DFT results

pyrochlore yttrium dititanate, ion: H, by: interstitial, directions: 1 by HSE06 (on a learned potential's structures, which DFT didn't relax again where its forces were small, with any size correction from that potential's own relaxations, and in HSE06's lattice) => lowest barrier to long-range interstitial H migration with the HSE06 hybrid functional 0.45 eV
xenotime-type gadolinium(III) arsenate, ion: H, by: interstitial, directions: 1 by a search for hops corrected in HSE06 (with a learned potential, which alone relaxed some or all structures) => lowest barrier to long-range interstitial H migration with the HSE06 hybrid functional 0.23 eV
barium zirconium borate [R-3], ion: H, by: interstitial, directions: 1 by HSE06 (on a learned potential's structures, which DFT didn't relax again where its forces were small, with any size correction from that potential's own relaxations, and in HSE06's lattice) => lowest barrier to long-range interstitial H migration with the HSE06 hybrid functional 0.5 eV